Simulation summary

tetragonal Zn<sub>4</sub>AgPd<sub>5</sub> in P4/mmm, #123
functional: AM05
remark: doubtful: it includes the strain energy of another functional's geometry
formation energy per atom: -0.49 eV per atom

Fe3Co2Ni3 in P4mm, Mn substituting for Fe (site 1 of 3), 16.7% Mn
functional: DFT-PBEsol
remark: doubtful
lattice parameter along the a axis: 2.456 Å
c-axis length: 14.04 Å
average nearest-neighbor distance at the 12-coordinate dopant site: 2.462 Å
per-atom volume change ΔV/V<sub>0</sub>: -0.886 %

CaZnSbH in R3m, (11-20) surface, 6.4 Å film
functional: DFT-PBEsol
computed VBM–CBM gap: 0.85 eV

theta-TaN in P-6m2, As substituting for Ta, 1 in 18
functional: DFT-HSE06
density of electronic states g(E) within roughly 0.4 eV on either side of the Fermi level: 0.072 states/eV per atom

tetragonal MoYO<sub>4</sub> in I4<sub>1</sub>/amd, #141
functional: DFT-r2SCAN
formation energy per atom: -2.80 eV per atom

orthorhombic Al<sub>4</sub>NPAs<sub>2</sub> in Pmm2, #25
functional: DFT-PBEsol
density of electronic states g(E) within roughly 0.4 eV on either side of the Fermi level: 0.055 states/eV per atom

triclinic SnAg<sub>2</sub>BaTeS<sub>2</sub>Se in P1, #1
functional: MACE-MPA-0 (machine-learned potential)
mean atomic volume: 28.9 Å3/atom

PtCu3 in Pm-3m
functional: DFT-PBEsol
mean atomic volume: 12.3 Å3/atom

monoclinic HfCa<sub>3</sub>Sr<sub>3</sub>O<sub>8</sub> in C2/m, #12
functional: DFT-PBEsol
static relative permittivity: 17.1

HfCu2In, (110) film, about 9 Å thick, with Co for the outermost Cu
functional: DFT-HSE06
remark: doubtful: the result may owe much to the strain of another method's geometry
total magnetic moment per atom: 0.30 Bohr magnetons per atom

tetragonal Nb<sub>5</sub>Te<sub>4</sub> in I4/m, #87, aluminum replacing niobium (AlNb) (7-fold site), 6.67% Al
functional: DFT-PBEsol
remark: doubtful: it relaxed to a cell whose proportions differ from the given one's by over 8%
density of electronic states g(E) within roughly 0.4 eV on either side of the Fermi level: 0.603 states/eV per atom

Al<sub>4</sub>CuRu, (100) slab, about 12 Å thick, with Ni for the outermost Al
functional: DFT-HSE06
work function Φ: 4.62 eV

(110)-oriented tetragonal ordered GaAs<sub>0.5</sub>Sb<sub>0.5</sub> surface in I-42d, #122, 6.3 Å film
functional: MACE-MPA-0 (machine-learned potential)
surface energy: 0.48 J/m²

rhombohedral VTiO<sub>3</sub> in R3c, #161
functional: LAK
maximum local spin moment: 2.170 μ_B

monoclinic Ga<sub>2</sub>STe<sub>2</sub> in Cm, #8
functional: PET-OMat-S (machine-learned potential)
G<sub>VRH</sub>: 15.50 GPa
Hill Young's modulus E<sub>H</sub>: 37.28 GPa
Voigt-Reuss-Hill Poisson ratio ν<sub>VRH</sub>: 0.202
longitudinal wave speed c<sub>L</sub> in a polycrystal: 2.973 km/s
shear sound speed (polycrystalline): 1.816 km/s
Debye temperature from elastic constants: 191.8 K

hexagonal IrTi<sub>6</sub>Ge<sub>2</sub> in P-62m, #189, neutral oxygen interstitial (O<sub>i</sub>), 27-atom cell, from the pure elements
functional: DFT-r2SCAN
E<sub>f</sub>: -3.83 eV